Simulation summary

Within r2SCAN, Y5ZnSi2 in I4/mcm is found to have an unscreened Drude plasma frequency ħω_p of 1.86 eV, a smallest eigenvalue of the unscreened plasma frequency tensor of 1.43 eV, an energy of the lowest plasmon mode of 13.79 eV, a plasmonic figure of merit −ε′/ε″ at 633 nm of 0.16, an opaque-surface solar absorptance α_sol of 46 % and a luminous transmittance of a 10 nm thick film of 39 %.
Zr8C4ON3 in R-3m was studied in r2SCAN, where its unscreened Drude plasma frequency ħω_p equals 5.28 eV, its smallest eigenvalue of the unscreened plasma frequency tensor equals 4.68 eV, its energy of the lowest plasmon mode equals 16.16 eV, its plasmonic figure of merit −ε′/ε″ at 633 nm equals 1.2, its opaque-surface solar absorptance α_sol equals 39 % and its luminous transmittance of a 10 nm thick film equals 68 %.
Ca2PtGe in Amm2 was studied in r2SCAN, where its unscreened Drude plasma frequency ħω_p equals 3.68 eV, its smallest eigenvalue of the unscreened plasma frequency tensor equals 1.99 eV, its energy of the lowest plasmon mode equals 12.11 eV, its opaque-surface solar absorptance α_sol equals 54 %, its luminous transmittance of a 10 nm thick film equals 40 % and its spectral extent of optical hyperbolicity equals 0.13 eV.
YNiGe2 in Immm was studied in r2SCAN, where its unscreened Drude plasma frequency ħω_p equals 3.97 eV, its smallest eigenvalue of the unscreened plasma frequency tensor equals 2.87 eV, its energy of the lowest plasmon mode equals 16.53 eV, its opaque-surface solar absorptance α_sol equals 46 %, its luminous transmittance of a 10 nm thick film equals 24 % and its spectral extent of optical hyperbolicity equals 0.00 eV.